{"formula": "alpha-Al2O3", "sg": "R-3c", "case": "complex of a zirconium dopant on an aluminum site and a chlorine dopant on an oxygen site (Zr_Al–Cl_O), in its lowest form at each charge", "xc": "DD-r²SCAN", "remark": "the supercell may bias an open shell's anisotropy; not checked against measurements", "slope of defect formation energy vs. (001) biaxial tensile strain, charge state +1, Fermi level at VBM [meV/%]": -590, "strain derivative of the defect formation energy for uniaxial stress along [100] (tensile strain positive), charge state +1, E_F at the VBM, minimum over defect orientations [meV/%]": -236, "max ∂E_form/∂ε for [100] uniaxial stress, tension positive, maximum taken over orientations, charge state q = +1, ε_F = VBM [meV/%]": -188}
{"formula": "InP(110) (clean surface)", "case": "C atom (in C2H6In; bonded to 3 H and In; C-In 2.16 Å) of the adsorbed product of the step InMe3 → InMe2* + Me*, coverage 0.68 per nm²", "xc": "r²SCAN on r²SCAN+rVV10 geometries", "remark": "the product may have lower forms", "Q_Bader of C (ground state) [e]": -0.37, "Q_Bader of C (final state, incl. core-hole charge) [e]": -1.21, "gain in QTAIM electron population of the adsorbate due to the core hole (exaggerates the charge transfer)": 0.31}
{"formula": "amorphous gallium zinc oxide with an atomic Ga:Zn ratio of 2:1", "case": "Ga atom (neighbours O at 1.79, 1.84, 1.86 and 1.92 Å; nearest metal Ga at 2.86 Å; 3.55 Å from the defect) at an O vacancy (charge +2; the missing O was bonded to 3 Ga; nearest metals Ga at 2.0 Å, Ga at 2.5 Å, Ga at 3.1 Å, Ga at 3.5 Å and Ga at 3.5 Å)", "xc": "LAK on r²SCAN geometries", "remark": "such values missed their lab check; a learned potential made the glass; the sign means little, as η is near 1", "⁷¹Ga C_Q [MHz]": -21.0, "electric field gradient asymmetry parameter": 0.95}
{"formula": "Al2Cu", "sg": "I4/mcm", "case": "osmium diffusion via vacancies, on Al's site, paired with a vacancy of Al", "xc": "RPBE on r²SCAN geometries", "remark": "not checked against measurements; activation energies built on it missed their lab check", "migration energy for three-dimensional diffusion [eV]": 0.95, "E_saddle,max (solute hops) − E_min (solute–vacancy pair) [eV]": 0.95}
{"formula": "beta-N4Si3", "case": "arsenic dopant on a silicon site (As_Si), charge -3, As relaxed off the site, like an interstitial beside a vacancy, no free-carrier scattering, 1e20 defects/cm³, averaged over directions", "xc": "r²SCAN + T-matrix and Boltzmann transport", "remark": "this method missed its lab check on dopants that give free carriers; the defect's scattering is probably a little low; this method makes the pure crystal's conductivity far too high", "LTC at 300 K with the defect modelled solely by changes in interatomic force constants [W/m-K]": 79.0}
{"formula": "a single Ti adatom on monolayer MoTe2", "xc": "transition-state theory on PBEsol with r²SCAN+rVV10's prefactor", "remark": "the same calculation in r2SCAN+rVV10 missed its lab check on barriers; a closer site of lower spin may have been missed", "rate constant k_hop(25 °C) per path, easiest direction [s⁻¹]": 750, "rate constant k_hop(100 °C) per path, easiest direction [s⁻¹]": 72000, "rate constant k_hop(250 °C) per path, easiest direction [s⁻¹]": 1.3e+07, "rate constant k_hop(400 °C) per path, easiest direction [s⁻¹]": 2.3e+08}
{"formula": "zinc-blende GaP", "sg": "F-43m", "case": "N on P's site next to O on P's site, charge 0, spin 1/2, about Cs symmetry, nucleus: Ga with 4 P at 2.36 Å, 3.89 Å from the atom with the most spin, mean of 2 alike", "xc": "r²SCAN on HSE06 geometries", "integrated spin magnetization in the atom's Voronoi volume [electrons]": 0.019}
{"formula": "β-Ga2O3 (C2/m) with V on 8.33% of the Ga sites (3.2×10²¹ cm⁻³)", "case": "periodic array of neutral dopants, site beside 6 O, at the undoped r2SCAN lattice, no spin-orbit coupling", "xc": "TASK on r²SCAN geometries", "remark": "not checked against measurements", "centroid of the lowest minority-spin V d-derived conduction-band level above the VBM [eV]": 5.56, "lowest minority-spin conduction-band V d level, bottom relative to E_VBM [eV]": 5.32, "lowest minority-spin V d CB resonance, upper edge above E_v [eV]": 5.68, "occupancy of the lowest-energy minority-spin V d-like state in the CB [%]": 0.0, "share on V of the lowest minority-spin V d level in the conduction band [%]": 86}
{"formula": "otherwise uncovered (10-10) surface of GaN", "case": "reaction H* + H* → H2(g) (recombinative desorption) at two bonded surface atoms (B-H and N-H), 1.32 nm² cell", "xc": "HSE06-D3(BJ)//r²SCAN+rVV10", "remark": "r2SCAN+rVV10 missed its lab check on barriers", "E_a [eV]": 2.08, "ΔE‡_rev (adsorbed products) [eV]": 1.30}
{"formula": "O4SiZr", "sg": "I41/amd", "case": "complex of hydrogen in an interstitial position and an yttrium dopant on a zirconium site (H_i–Y_Zr), charge 0, atom: O with 1 Si at 1.61 Å, 1 Y at 2.20 Å and 1 Zr at 2.20 Å, 2.2 Å from the defect", "xc": "PBEsol ΔSCF on r²SCAN geometries", "remark": "such values missed their lab check", "O 1s core-level shift relative to the perfect crystal [eV]": -0.32}
{"formula": "4H-CSi", "case": "complex of a carbon vacancy defect and an aluminum dopant on a silicon site (v_C–Al_Si), on the hexagonal site of C and the quasi-cubic site of Si, net spin 0 μB at charge +1 and 1 μB at charge 0, in a metastable form at charge +1", "xc": "DFT-r2SCAN", "configuration-coordinate difference ΔQ between the q = +1 and q = 0 equilibrium geometries [amu^½ Å]": 1.28, "maximum atomic displacement between charge states +1 and 0 [Å]": 0.12}
{"formula": "reaction Ni(CH2CHCH2)(Cp)* → Ni(CH2CHCH)(Cp)* + H* on Al/Ni-terminated NiAl(110) precovered with 10.7 H per nm²", "case": "0.94 nm² cell", "xc": "harmonic transition-state theory on rev-vdW-DF2", "remark": "this method missed its lab check on clean surfaces' barriers; the barrier may be too high, as the path starts above the reactants' lowest state; may be too fast, as any rise to the separated fragments isn't counted", "log10 k_f(200 °C) in s⁻¹": -0.9, "log10 k_f(300 °C) in s⁻¹": 1.2, "log10 k_f(400 °C) in s⁻¹": 2.8, "log10(s_r) at 300 °C, with s_r the reactive sticking coefficient without blocking by the layer": -11.1}